Computed values

An O atom (bonded to 1 In, 2 Ga and 1 Zn; to 2 Ga and 1 Zn without the defect; 3.08 Å from the defect) at interstitial H (charge -1; as a hydroxyl; nearest metals Ga at 2.4 Å, Ga at 2.5 Å, Ga at 2.7 Å, In at 2.8 Å and Ga at 2.9 Å) in amorphous InGaZnO4 was studied in DFT (r2SCAN) (remark: not checked against measurements; a learned potential made the glass; it may ionize in a larger cell; metals trap two of the electrons, and in HSE06 such forms are almost never as stable as charge +1; without the cell's charged background, about 0.2 eV higher per unit of positive charge; with the core hole its sign may differ), where its ΔE_B(O 1s, initial state) with respect to the pristine-film O average equals 0.41 eV and its change in the atom's initial-state O 1s binding energy on introducing the defect equals -0.19 eV.
An O atom (bonded to 1 In, 1 Ga and 1 Zn; 2.66 Å from the defect) at interstitial H (charge +1; as a hydroxyl; nearest metals Ga at 2.3 Å, In at 2.4 Å, Ga at 2.5 Å, Ga at 2.8 Å and In at 3.0 Å) in amorphous In-Ga-Zn oxide (In:Ga:Zn = 2:1:1) was studied in DFT (r2SCAN) (remark: not checked against measurements; a learned potential made the glass; without the cell's charged background, about 0.2 eV higher per unit of positive charge; with the core hole its sign may differ), where its ΔE_B(O 1s, initial state) with respect to the pristine-film O average equals -0.14 eV and its change in the atom's initial-state O 1s binding energy on introducing the defect equals 0.15 eV.
Within DFT (r2SCAN), an O atom (bonded to 4 In; 2.72 Å from the defect) at an O vacancy holding one H (charge +1; as H on metal; the missing O was bonded to 3 In and 1 Ga; nearest metals In at 2.2 Å, In at 2.3 Å, Zn at 2.8 Å, In at 2.8 Å and Ga at 3.3 Å) in amorphous In-Ga-Zn oxide (In:Ga:Zn = 4:1:1) (remark: not checked against measurements; a learned potential made the glass; without the cell's charged background, about 0.2 eV higher per unit of positive charge; with the core hole its sign may differ) is found to have a ΔE_B(O 1s, initial state) with respect to the pristine-film O average of 0.02 eV and a change in the atom's initial-state O 1s binding energy on introducing the defect of 0.19 eV.
Within DFT (r2SCAN), an O atom (bonded to 3 Ga; 2.81 Å from the defect) at an O vacancy holding two H (charge 0; as two H on metals; the missing O was bonded to 1 In and 2 Ga; nearest metals Ga at 1.8 Å, In at 2.1 Å, Ga at 2.9 Å, Ga at 3.0 Å and Ga at 3.3 Å) in amorphous In-Ga-O with In:Ga = 1:1 (remark: not checked against measurements; a learned potential made the glass; includes a lasting rearrangement of the glass; with the core hole its sign may differ) is found to have a ΔE_B(O 1s, initial state) with respect to the pristine-film O average of -0.15 eV and a change in the atom's initial-state O 1s binding energy on introducing the defect of 0.01 eV.
An O atom (bonded to 2 Ga; to 3 Ga without the defect; 2.82 Å from the defect) at interstitial H (charge -1; as a hydroxyl; nearest metals Ga at 2.5 Å, In at 2.6 Å, Ga at 2.7 Å, Ga at 3.0 Å and Ga at 3.1 Å) in amorphous In-Ga-O with In:Ga = 1:5 was studied in DFT (r2SCAN) (remark: not checked against measurements; a learned potential made the glass; metals trap two of the electrons, and in HSE06 such forms are almost never as stable as charge +1; without the cell's charged background, about 0.2 eV higher per unit of positive charge; with the core hole its sign may differ), where its ΔE_B(O 1s, initial state) with respect to the pristine-film O average equals -0.59 eV and its change in the atom's initial-state O 1s binding energy on introducing the defect equals -0.37 eV.
Within DFT (r2SCAN), an O atom (bonded to 3 In; 3.89 Å from the defect) at an O vacancy holding one H (charge -1; as H on metal; the missing O was bonded to 1 In, 1 Ga and 2 Zn; nearest metals Ga at 1.5 Å, In at 1.9 Å, Zn at 2.2 Å, In at 3.0 Å and In at 3.6 Å) in amorphous 2:1:2 indium-gallium-zinc oxide (remark: not checked against measurements; a learned potential made the glass; metals trap two of the electrons, and in HSE06 such forms are almost never as stable as charge +1; without the cell's charged background, about 0.2 eV higher per unit of positive charge; with the core hole its sign may differ) is found to have a ΔE_B(O 1s, initial state) with respect to the pristine-film O average of -0.48 eV and a change in the atom's initial-state O 1s binding energy on introducing the defect of -0.17 eV.
An O atom (bonded to 3 Ga; 3.90 Å from the defect) at an O vacancy holding one H (charge +1; as H on metal; the missing O was bonded to 3 Ga; nearest metals Ga at 1.8 Å, Ga at 2.0 Å, Ga at 2.3 Å, Ga at 3.1 Å and Ga at 3.2 Å) in amorphous Ga2O3 was studied in DFT (r2SCAN) (remark: not checked against measurements; a learned potential made the glass; without the cell's charged background, about 0.2 eV higher per unit of positive charge; with the core hole its sign may differ), where its ΔE_B(O 1s, initial state) with respect to the pristine-film O average equals -0.36 eV and its change in the atom's initial-state O 1s binding energy on introducing the defect equals -0.01 eV.
An O atom (neighbours In at 2.04 Å (which has 4 O), In at 2.07 Å (5 O), In at 2.07 Å (5 O); 2.55 Å from the defect) at an O vacancy holding one H (charge +1; as H on metal; the missing O was bonded to 2 In and 1 Ga; nearest metals Ga at 1.8 Å, In at 2.6 Å, In at 2.6 Å, Ga at 2.9 Å and In at 3.6 Å) in amorphous In-Ga-O with In:Ga = 3:1 was studied in DFT (r2SCAN) (remark: not checked against measurements; a learned potential made the glass; without the cell's charged background, about 0.2 eV higher per unit of positive charge; with the core hole its sign may differ), where its ΔE_B(O 1s, initial state) with respect to the pristine-film O average equals 0.09 eV and its change in the atom's initial-state O 1s binding energy on introducing the defect equals -0.42 eV.
Within DFT (r2SCAN), an O atom (bonded to 2 Ga and 1 Zn; 3.52 Å from the defect) at an O vacancy (charge +2; the missing O was bonded to 2 Ga and 1 Zn; nearest metals Ga at 2.0 Å, Zn at 2.4 Å, Ga at 2.9 Å, Ga at 3.0 Å and Ga at 3.1 Å) in amorphous Ga-Zn-O with Ga:Zn = 5:1 (remark: not checked against measurements; a learned potential made the glass; includes a lasting rearrangement of the glass; without the cell's charged background, about 0.2 eV higher per unit of positive charge; with the core hole its sign may differ) is found to have a ΔE_B(O 1s, initial state) with respect to the pristine-film O average of -0.34 eV and a change in the atom's initial-state O 1s binding energy on introducing the defect of -0.04 eV.
An O atom (bonded to 4 In; 2.83 Å from the defect) at interstitial H (charge -1; as H on metal; nearest metals In at 1.8 Å, In at 2.0 Å, In at 2.8 Å, In at 3.0 Å and In at 3.4 Å) in amorphous In-Ga-Zn oxide (In:Ga:Zn = 3:1:2) was studied in DFT (r2SCAN) (remark: not checked against measurements; a learned potential made the glass; usually not the lowest form at this charge; includes a lasting rearrangement of the glass; without the cell's charged background, about 0.2 eV higher per unit of positive charge; with the core hole its sign may differ), where its ΔE_B(O 1s, initial state) with respect to the pristine-film O average equals -0.25 eV and its change in the atom's initial-state O 1s binding energy on introducing the defect equals -0.13 eV.
An O atom (bonded to 3 In; 3.45 Å from the defect) at an O vacancy (charge 0; the missing O was bonded to 3 In; nearest metals In at 1.5 Å, In at 1.9 Å, In at 2.6 Å, In at 3.0 Å and In at 3.5 Å) in amorphous In-Ga-Zn oxide (In:Ga:Zn = 10:1:1) was studied in DFT (r2SCAN) (remark: not checked against measurements; a learned potential made the glass; with the core hole its sign may differ), where its ΔE_B(O 1s, initial state) with respect to the pristine-film O average equals 0.17 eV and its change in the atom's initial-state O 1s binding energy on introducing the defect equals 0.14 eV.
Within DFT (r2SCAN), an O atom (bonded to 4 In; 3.30 Å from the defect) at an O vacancy holding one H (charge -1; as H on metal; the missing O was bonded to 3 In; nearest metals In at 1.8 Å, In at 1.9 Å, In at 2.2 Å, In at 3.5 Å and In at 3.5 Å) in amorphous In2O3 (remark: not checked against measurements; a learned potential made the glass; it may ionize in a larger cell; metals trap two of the electrons, and in HSE06 such forms are almost never as stable as charge +1; without the cell's charged background, about 0.2 eV higher per unit of positive charge; with the core hole its sign may differ) is found to have a ΔE_B(O 1s, initial state) with respect to the pristine-film O average of 0.30 eV and a change in the atom's initial-state O 1s binding energy on introducing the defect of -0.15 eV.
Within DFT (r2SCAN), an O atom (bonded to 2 Ga and 1 Zn; 3.44 Å from the defect) at interstitial H (charge -1; as a hydroxyl; nearest metals Zn at 2.4 Å, Zn at 2.5 Å, Zn at 2.8 Å, In at 2.9 Å and Ga at 2.9 Å) in amorphous 1:3:2 indium-gallium-zinc oxide (remark: not checked against measurements; a learned potential made the glass; metals trap two of the electrons, and in HSE06 such forms are almost never as stable as charge +1; without the cell's charged background, about 0.2 eV higher per unit of positive charge; with the core hole its sign may differ) is found to have a ΔE_B(O 1s, initial state) with respect to the pristine-film O average of 0.27 eV and a change in the atom's initial-state O 1s binding energy on introducing the defect of -0.08 eV.
An O atom (bonded to 3 In; 3.39 Å from the defect) at an O vacancy holding one H (charge -1; as H on metal; the missing O was bonded to 1 In, 1 Ga and 2 Zn; nearest metals Zn at 1.9 Å, Zn at 1.9 Å, In at 2.5 Å, Ga at 2.9 Å and In at 3.4 Å) in amorphous 1:1:2 indium-gallium-zinc oxide was studied in DFT (r2SCAN) (remark: not checked against measurements; a learned potential made the glass; it may ionize in a larger cell; metals trap two of the electrons, and in HSE06 such forms are almost never as stable as charge +1; includes a lasting rearrangement of the glass; without the cell's charged background, about 0.2 eV higher per unit of positive charge; with the core hole its sign may differ), where its ΔE_B(O 1s, initial state) with respect to the pristine-film O average equals -0.57 eV and its change in the atom's initial-state O 1s binding energy on introducing the defect equals -0.30 eV.
Within DFT (r2SCAN), an O atom (bonded to 1 In and 2 Zn; to 2 In and 2 Zn without the defect; 3.07 Å from the defect) at an O vacancy (charge +2; the missing O was bonded to 2 In and 2 Zn; nearest metals Zn at 2.5 Å, Zn at 2.5 Å, In at 2.5 Å, In at 3.0 Å and Zn at 3.1 Å) in amorphous 2:1:3 indium-gallium-zinc oxide (remark: not checked against measurements; a learned potential made the glass; without the cell's charged background, about 0.2 eV higher per unit of positive charge; with the core hole its sign may differ) is found to have a ΔE_B(O 1s, initial state) with respect to the pristine-film O average of -0.35 eV and a change in the atom's initial-state O 1s binding energy on introducing the defect of 0.10 eV.
Within DFT (r2SCAN), an O atom (bonded to 1 In and 2 Ga; 3.62 Å from the defect) at an O vacancy holding two H (charge +2; as one H on metal and a hydroxyl; the missing O was bonded to 2 In and 1 Zn; nearest metals In at 1.9 Å, Zn at 2.3 Å, In at 2.6 Å, Ga at 2.9 Å and Ga at 3.3 Å) in amorphous In-Ga-Zn oxide (In:Ga:Zn = 3:2:1) (remark: not checked against measurements; a learned potential made the glass; without the cell's charged background, about 0.2 eV higher per unit of positive charge; with the core hole its sign may differ) is found to have a ΔE_B(O 1s, initial state) with respect to the pristine-film O average of -0.47 eV and a change in the atom's initial-state O 1s binding energy on introducing the defect of 0.01 eV.
An O atom (bonded to 1 In and 2 Zn; to 1 In and 3 Zn without the defect; 3.70 Å from the defect) at interstitial H (charge -1; as a hydroxyl; nearest metals Zn at 2.7 Å, In at 2.7 Å, In at 2.8 Å, Zn at 2.8 Å and In at 3.0 Å) in amorphous In-Zn-O with In:Zn = 1:1 was studied in DFT (r2SCAN) (remark: not checked against measurements; a learned potential made the glass; it may ionize in a larger cell; metals trap two of the electrons, and in HSE06 such forms are almost never as stable as charge +1; includes a lasting rearrangement of the glass; without the cell's charged background, about 0.2 eV higher per unit of positive charge; with the core hole its sign may differ), where its ΔE_B(O 1s, initial state) with respect to the pristine-film O average equals 0.12 eV and its change in the atom's initial-state O 1s binding energy on introducing the defect equals 0.27 eV.
An O atom (neighbours Zn at 1.94 Å (which has 4 O), Zn at 1.97 Å (3 O), Zn at 2.07 Å (4 O), Zn at 2.17 Å (5 O); 2.73 Å from the defect) at an O vacancy (charge +2; the missing O was bonded to 1 In and 3 Zn; nearest metals Zn at 2.0 Å, Zn at 2.2 Å, In at 2.4 Å, Zn at 2.7 Å and Zn at 3.3 Å) in amorphous In-Zn-O with In:Zn = 1:2 was studied in DFT (r2SCAN) (remark: not checked against measurements; a learned potential made the glass; includes a lasting rearrangement of the glass; without the cell's charged background, about 0.2 eV higher per unit of positive charge; with the core hole its sign may differ), where its ΔE_B(O 1s, initial state) with respect to the pristine-film O average equals 0.28 eV and its change in the atom's initial-state O 1s binding energy on introducing the defect equals 0.44 eV.
An O atom (bonded to 2 In and 3 Zn; 3.75 Å from the defect) at interstitial H (charge -1; as a hydroxyl; nearest metals Zn at 2.1 Å, In at 2.4 Å, Zn at 2.5 Å, Zn at 2.6 Å and Zn at 2.9 Å) in amorphous 5:1:6 indium-gallium-zinc oxide was studied in DFT (r2SCAN) (remark: not checked against measurements; a learned potential made the glass; the structure isn't a minimum in HSE06; it may ionize in a larger cell; metals trap two of the electrons, and in HSE06 such forms are almost never as stable as charge +1; includes a lasting rearrangement of the glass; without the cell's charged background, about 0.2 eV higher per unit of positive charge; with the core hole its sign may differ), where its ΔE_B(O 1s, initial state) with respect to the pristine-film O average equals 0.14 eV and its change in the atom's initial-state O 1s binding energy on introducing the defect equals 0.27 eV.
Within DFT (r2SCAN), an O atom (neighbours Ga at 1.82 Å (which has 4 O), In at 2.11 Å (6 O), In at 2.14 Å (6 O); 3.88 Å from the defect) at an O vacancy (charge 0; the missing O was bonded to 1 In and 2 Ga; nearest metals Ga at 1.6 Å, Ga at 1.8 Å, In at 2.2 Å, Ga at 3.2 Å and Ga at 3.5 Å) in amorphous In-Ga-O with In:Ga = 1:2 (remark: not checked against measurements; a learned potential made the glass; with the core hole its sign may differ) is found to have a ΔE_B(O 1s, initial state) with respect to the pristine-film O average of -0.23 eV and a change in the atom's initial-state O 1s binding energy on introducing the defect of -0.64 eV.
An O atom (bonded to 2 In and 1 Zn; to 3 In and 1 Zn without the defect; 2.50 Å from the defect) at interstitial H (charge +1; as a hydroxyl; nearest metals Zn at 2.3 Å, Zn at 2.6 Å, Zn at 2.7 Å, In at 2.8 Å and In at 2.8 Å) in amorphous 4:2:3 indium-gallium-zinc oxide was studied in DFT (r2SCAN) (remark: not checked against measurements; a learned potential made the glass; without the cell's charged background, about 0.2 eV higher per unit of positive charge; with the core hole its sign may differ), where its ΔE_B(O 1s, initial state) with respect to the pristine-film O average equals 0.03 eV and its change in the atom's initial-state O 1s binding energy on introducing the defect equals 0.09 eV.
Within DFT (r2SCAN), an O atom (bonded to 3 In and 1 Ga; 2.91 Å from the defect) at interstitial H (charge -1; as a hydroxyl; nearest metals In at 2.4 Å, In at 2.5 Å, In at 2.9 Å, Ga at 2.9 Å and Ga at 3.3 Å) in amorphous 3:1:1 indium-gallium-zinc oxide (remark: not checked against measurements; a learned potential made the glass; metals trap two of the electrons, and in HSE06 such forms are almost never as stable as charge +1; without the cell's charged background, about 0.2 eV higher per unit of positive charge; with the core hole its sign may differ) is found to have a ΔE_B(O 1s, initial state) with respect to the pristine-film O average of 0.42 eV and a change in the atom's initial-state O 1s binding energy on introducing the defect of -0.14 eV.
Within DFT (r2SCAN), an O atom (bonded to 4 In; 3.06 Å from the defect) at interstitial H (charge -1; as a hydroxyl; nearest metals In at 2.4 Å, In at 2.6 Å, In at 2.7 Å, In at 2.8 Å and Ga at 3.1 Å) in amorphous In-Ga-O with In:Ga = 2:1 (remark: not checked against measurements; a learned potential made the glass; metals trap two of the electrons, and in HSE06 such forms are almost never as stable as charge +1; without the cell's charged background, about 0.2 eV higher per unit of positive charge; with the core hole its sign may differ) is found to have a ΔE_B(O 1s, initial state) with respect to the pristine-film O average of -0.10 eV and a change in the atom's initial-state O 1s binding energy on introducing the defect of 0.19 eV.
Within DFT (r2SCAN), an O atom (bonded to 2 Ga and 1 Zn; to 3 Ga without the defect; 3.90 Å from the defect) at an O vacancy holding one H (charge -1; as H on metal; the missing O was bonded to 3 Ga; nearest metals Ga at 1.4 Å, Zn at 2.0 Å, Ga at 2.3 Å, Zn at 3.0 Å and Ga at 3.2 Å) in amorphous 1:2:1 indium-gallium-zinc oxide (remark: not checked against measurements; a learned potential made the glass; metals trap two of the electrons, and in HSE06 such forms are almost never as stable as charge +1; without the cell's charged background, about 0.2 eV higher per unit of positive charge; with the core hole its sign may differ) is found to have a ΔE_B(O 1s, initial state) with respect to the pristine-film O average of -0.44 eV and a change in the atom's initial-state O 1s binding energy on introducing the defect of -0.25 eV.